Computed values

[r2SCAN+rVV10] AgCuSb₂Se₄ in C2: Vzz at the Ag nucleus = -7.63 ×10²¹ V/m², asymmetry parameter of the electric field gradient at Ag = 0.90, Vzz at the Cu nucleus = 3.04 ×10²¹ V/m², asymmetry parameter of the electric field gradient at Cu = 0.47, Cu quadrupolar coupling magnitude = 16.2 MHz, highest-frequency Cu NQR line = 8.38 MHz
[r2SCAN+rVV10] Ni2AsSe2 in P63/mmc: maximum ρλ over the transport axes = 29.0 ×10⁻¹⁶ Ω m²